Compound	Symmetry	Case	Functional	Remark	Result
SiO2 on the (001) surface of Si0.75Ge0.25 constrained in plane to the silicon lattice	-	Si atom (bonded to 2 Si at 2.31 to 2.34 Å and 1 Ge at 2.44 Å; 0.0 Å from the defect's centre; 0.7 Å into the Si0.75Ge0.25 from the interface) at a Si dangling bond (backed by two Si and one Ge, a centre of the Pb family) (charge -1; 0.7 Å into the Si0.75Ge0.25 from the interface) in a stack	HSE06 ΔSCF	atoms' shifts narrowly missed their lab check; one small model of the interface; the alloy is an ordered stand-in; the frozen core made Si's shifts 12% too large in test molecules	Si 2p core-level shift relative to the mean binding energy inside defect-free Si0.75Ge0.25 -1.46 eV
Al2O3 on SiO2 (both amorphous)	-	Si atom (bonded to 3 O at 1.62 to 1.63 Å and 1 Si at 2.44 Å; 1.2 Å from the defect's centre; 5.6 Å into the amorphous SiO2 from the interface) at an O vacancy (charge 0; 4.8 Å into the amorphous SiO2 from the interface) in a stack	PBEsol ΔSCF on HSE06 geometries	atoms' shifts narrowly missed their lab check; one small model of the interface; the frozen core made Si's shifts 12% too large in test molecules	core-level shift (CLS) of Si 2p from its mean binding energy inside the pristine (defect-free) amorphous SiO2 -0.50 eV; initial-state (IS) core-level shift ΔE_IS of Si 2p, with the mean binding energy inside the defect-free amorphous SiO2 taken as zero -0.03 eV; final-state term in ΔE_B(Si 2p), taking the interior mean of the defect-free amorphous SiO2 as zero -0.47 eV
SiO2/Si(111) interface	-	Si atom (bonded to 4 Si at 2.31 to 2.35 Å; 4.0 Å from the defect's centre; 4.2 Å into the Si from the interface) at a Si vacancy (charge -1; spin moment 1 μB; 0.9 Å into the Si from the interface) in a stack	r2SCAN ΔSCF on HSE06 geometries	atoms' shifts narrowly missed their lab check; one small model of the interface; the mean of any spin-split line; the carrier is trapped on other atoms nearby; the frozen core made Si's shifts 12% too large in test molecules; not converged with the cell's size	Si 2p binding energy minus its mean over interior atoms of the silicon without the defect -0.55 eV
beta-Ga2O3	C2/m	Be on Ga's site next to Si on Ga's site, charge 0, on the Ga site with 4 O at 1.84 to 1.87 Å, atom: Si with 4 O at 1.64 to 1.67 Å, part of the defect	r2SCAN ΔSCF	such values missed their lab check; the frozen core may make Si's shifts 10 to 20% too large	Si 2p XPS chemical shift vs. Si on the Ga site (q = +1) -0.41 eV; initial-state Si 2p binding-energy shift with respect to the Si_Ga defect with charge +1 -0.42 eV; final-state screening term in ΔE_B(Si 2p) relative to Si_Ga(q = +1) 0.01 eV